1. Rh4Ge3Sb (Pm, no. 6): DFT-r2SCAN mean Bader charge (Rh) -0.44 e, mean Bader charge (Ge) 0.40 e, mean Bader charge (Sb) 0.56 e
2. V4Ge2CN (P-3m1): DFT-r2SCAN mean Bader charge (V) 1.29 e, mean Bader charge (Ge) -0.80 e, mean Bader charge (C) -1.79 e, mean Bader charge (N) -1.75 e
3. Ra2NiTe3O12 (R-3m, no. 166): r2SCAN+U mean Bader charge (Ra) 1.74 e, mean Bader charge (Ni) 1.41 e, mean Bader charge (Te) 3.44 e, mean Bader charge (O) -1.27 e
4. CaMgAgGa2 (I-4m2, no. 119): DFT-r2SCAN mean Bader charge (Ca) 1.39 e, mean Bader charge (Mg) 1.50 e, mean Bader charge (Ag) -0.88 e, mean Bader charge (Ga) -1.00 e
5. Ba2Mg4SnGe3 (P-4m2): DFT-r2SCAN mean Bader charge (Ba) 1.20 e, mean Bader charge (Mg) 1.48 e, mean Bader charge (Sn) -1.46 e, mean Bader charge (Ge) -2.28 e
6. C2H16N2Na4O16P4Zn (P-1, no. 2): r2SCAN+rVV10 mean Bader charge (Na) 0.89 e, mean Bader charge (Zn) 1.46 e, mean Bader charge (C) -0.90 e, mean Bader charge (P) 3.67 e, mean Bader charge (O) -1.48 e, mean Bader charge (N) -1.20 e
7. Mg6ZnCoO8 (P4/mmm, no. 123): r2SCAN+U mean Bader charge (Mg) 1.75 e, mean Bader charge (Zn) 1.31 e, mean Bader charge (Co) 1.33 e, mean Bader charge (O) -1.64 e
8. CdBeO2 (Pna21, no. 33): DFT-r2SCAN mean Bader charge (Cd) 1.21 e, mean Bader charge (Be) 1.76 e, mean Bader charge (O) -1.49 e
9. MnPd6Ag3 (P21/m, no. 11): DFT-r2SCAN mean Bader charge (Mn) 0.90 e, mean Bader charge (Pd) -0.20 e, mean Bader charge (Ag) 0.10 e
10. Sc2PS (R-3m, no. 166): DFT-r2SCAN mean Bader charge (Sc) 1.69 e, mean Bader charge (P) -1.87 e, mean Bader charge (S) -1.51 e
11. LaPdAuSi2 (I-4m2, no. 119): DFT-r2SCAN mean Bader charge (La) 1.60 e, mean Bader charge (Pd) -0.65 e, mean Bader charge (Au) -0.97 e, mean Bader charge (Si) 0.01 e
12. Cr3Fe (Cmmm, no. 65): DFT-r2SCAN mean Bader charge (Cr) 0.06 e, mean Bader charge (Fe) -0.18 e
13. CuAgAl (C2/m, no. 12): DFT-r2SCAN mean Bader charge (Cu) -0.77 e, mean Bader charge (Ag) -0.45 e, mean Bader charge (Al) 1.22 e
14. Zr2Zn (I4/mcm, no. 140): DFT-r2SCAN mean Bader charge (Zr) 0.65 e, mean Bader charge (Zn) -1.20 e
15. MgMnPa2O8 (C2, no. 5): DFT-r2SCAN mean Bader charge (Mg) 1.77 e, mean Bader charge (Mn) 1.99 e, mean Bader charge (Pa) 3.01 e, mean Bader charge (O) -1.22 e
16. Ba2Pd4Ga3Ge (P-4m2): DFT-r2SCAN mean Bader charge (Ba) 1.27 e, mean Bader charge (Pd) -0.78 e, mean Bader charge (Ga) 0.22 e, mean Bader charge (Ge) -0.07 e
17. TmAgHfS4 (Imma): DFT-r2SCAN mean Bader charge (Ag) 0.50 e, mean Bader charge (Tm) 1.98 e, mean Bader charge (Hf) 2.27 e, mean Bader charge (S) -1.19 e
18. CdCo2F6 (P-31m, no. 162): r2SCAN+U mean Bader charge (Cd) 1.54 e, mean Bader charge (Co) 1.55 e, mean Bader charge (F) -0.77 e
19. CsCl-type RuGa: DFT-r2SCAN mean Bader charge (Ru) -0.56 e, mean Bader charge (Ga) 0.56 e
20. NH4NaS (R-3m, no. 166): r2SCAN+rVV10 mean Bader charge (Na) 0.85 e, mean Bader charge (N) -1.25 e, mean Bader charge (H) 0.46 e, mean Bader charge (S) -1.44 e
21. Na2LiAgI4 (Pmn21): r2SCAN+rVV10 mean Bader charge (Na) 0.86 e, mean Bader charge (Li) 0.89 e, mean Bader charge (Ag) 0.35 e, mean Bader charge (I) -0.74 e
22. Ti2PdPtSn2 (Pm, no. 6): DFT-r2SCAN mean Bader charge (Ti) 1.51 e, mean Bader charge (Pd) -1.48 e, mean Bader charge (Pt) -1.89 e, mean Bader charge (Sn) 0.18 e
23. C10H20MgO12 (P-1, no. 2): r2SCAN+rVV10 mean Bader charge (Mg) 1.78 e, mean Bader charge (H) 0.42 e, mean Bader charge (C) 0.52 e, mean Bader charge (O) -1.28 e
24. Ag2MnCr2S6 (C2/m, no. 12): DFT-r2SCAN mean Bader charge (Ag) 0.41 e, mean Bader charge (Mn) 1.37 e, mean Bader charge (Cr) 1.41 e, mean Bader charge (S) -0.84 e
25. Li4ScNp3S8 (R-3m, no. 166): DFT-r2SCAN mean Bader charge (Li) 0.91 e, mean Bader charge (Sc) 1.87 e, mean Bader charge (Np) 1.85 e, mean Bader charge (S) -1.38 e
26. KFePdO4 (P2/m, no. 10): r2SCAN+U mean Bader charge (K) 0.87 e, mean Bader charge (Fe) 1.91 e, mean Bader charge (Pd) 1.44 e, mean Bader charge (O) -1.05 e
27. Sc2S3 (P-1, no. 2): DFT-r2SCAN mean Bader charge (Sc) 1.88 e, mean Bader charge (S) -1.25 e
28. InSb2Te (C2/m, no. 12): r2SCAN+rVV10 mean Bader charge (In) 0.58 e, mean Bader charge (Sb) -0.02 e, mean Bader charge (Te) -0.54 e
29. TaNb2Te4S2 (P3m1): r2SCAN+rVV10 mean Bader charge (Ta) 1.90 e, mean Bader charge (Nb) 1.15 e, mean Bader charge (Te) -0.55 e, mean Bader charge (S) -0.99 e
30. RuIrGaSi (F-43m, no. 216): DFT-r2SCAN mean Bader charge (Ru) -0.49 e, mean Bader charge (Ir) -1.19 e, mean Bader charge (Ga) 0.79 e, mean Bader charge (Si) 0.88 e
31. Fe2Pd4Pt3 (C2/m): DFT-r2SCAN mean Bader charge (Fe) 0.92 e, mean Bader charge (Pd) -0.13 e, mean Bader charge (Pt) -0.44 e
32. Ag2In8Ga3 (Cmmm, no. 65): DFT-r2SCAN mean Bader charge (Ag) -0.50 e, mean Bader charge (In) 0.20 e, mean Bader charge (Ga) -0.21 e